At the MACE-MPA-0 (machine-learned potential) level, orthorhombic In3Zn3Sc2 in Pmmm shows a bulk elastic modulus of 65 GPa.